DFT results

Task: estimate the transition-state theory on ωB97M-V//r2SCAN+rVV10 result for the etch step (*Si)2(*SiH)SiH + H2O(g) + H2O(g) → (*Si)(*SiH)SiH(OH) + *SiH + H2O(g) (H2O breaking the Si-Si back bond, with a second H2O as the proton's relay) on mono-H-terminated Si(100)-(2×1) (one H bonded to each dimer atom) (surface area of 1.18 nm² per cell) (remark: r2SCAN+rVV10 missed its lab check on barriers).
Answer: log10 of the surface reaction rate constant in s⁻¹ at 25 °C, from the adsorbed state -19.7, log10 of the surface reaction rate constant in s⁻¹ at 250 °C, from the adsorbed state -6.9 and log10 of the surface reaction rate constant in s⁻¹ at 600 °C, from the adsorbed state -0.2

Q: What does transition-state theory on r2SCAN+rVV10 give for the reaction SiH3CH3(g) → SiH2CH3* + H* (dissociative adsorption) at the two atoms of one dimer (bare Ge and bare Ge) on clean Si0.5Ge0.5(001)-(2×1) surface, pseudomorphically strained to Si (−2.0% strain) (A = 2.36 nm² per surface cell) (remark: this method missed its lab check on barriers; one random arrangement of the alloy)?
A: The log10 of the surface reaction rate constant in s⁻¹, starting from the adsorbed state, at 800 °C is 9.8 and the log10 of the surface reaction rate constant in s⁻¹, starting from the adsorbed state, at 1000 °C is 10.3.

Q: What does transition-state theory on rev-vdW-DF2//r2SCAN+rVV10 give for the etch step (*NH)(*O)2SiF + HF(g) + NH3(g) → (*NH)(*O)SiF2 + *OH + NH3(g) (HF breaking the Si-O back bond, with NH3 as the proton's relay; NH in place of one of the site's O neighbours) on α-cristobalite SiO2 cut along the (101) plane and hydroxylated to 4.9 Q³ Si–OH groups per nm² (simulation cell of 1.63 nm²) (remark: r2SCAN+rVV10 missed its lab check on barriers; a barrierless path may exist; a lower adsorbed state, with the proton already passed, may exist; the products lie above the transition state; the saddle may be that of another motion)?
A: The log10 k (k in s⁻¹, reaction from the adsorbed state, 25 °C) is -8.3, the log10 k (k in s⁻¹, reaction from the adsorbed state, 250 °C) is 0.6 and the log10 k (k in s⁻¹, reaction from the adsorbed state, 600 °C) is 5.4.